Calculations on the etch step (*Ge)(*GeH)2Ge• + CF4(g) → (*Ge)(*GeH)2GeF + CF3(g) (the dangling bond taking F from CF4) on (110)-oriented germanium in which every top surface atom carries one H atom (1.36 nm² supercell) with HSE06-D3(BJ)//r2SCAN+rVV10 (remark: its k-points omit Γ, so the gap may be too wide) yield a lowest unoccupied level of the slab (after the step, with any gaseous product gone, relative to vacuum) of -2.88 eV.